Computed values

Q: What does ωB97X-D3(BJ) give for the gas-phase addition VOCl3 + BCl3 → V(BCl2O)Cl4?
A: The charge on the vanadium centre in the product by Hirshfeld partitioning is 0.41 e and the charge on the boron centre in the product by Hirshfeld partitioning is 0.22 e.